## free-standing (011) slab of polar orthorhombic (Pca21) HfO2 with 12 cation layers, spontaneous polarization along c, positive termination gains 1 F⁻ and negative termination has 1 O swapped for F, both per 37 Å²
LDA on r2SCAN+rVV10 geometries results
remark: not checked against measurements; the bare film is only metastable
total-energy change from the pristine slab per charge pair introduced at the surfaces, with HF as reactant and H2O as product (negative = exothermic): -4.652 eV